DFT results

We ran PBEsol on HSE06 geometries on Os at the Al position in aluminium nitride (AlN) (charge 0, spin 1/2, about Cs symmetry, nucleus: Al with 4 N at 1.88 to 1.90 Å, 3.15 Å from the atom with the most spin, mean of 2 alike) (remark: the isotropic part lacks core polarization) and found that its isotropic ²⁷Al HFCC is 22.3 MHz and its ²⁷Al anisotropic hyperfine constant b (A∥ = a + 2b) is 1.18 MHz.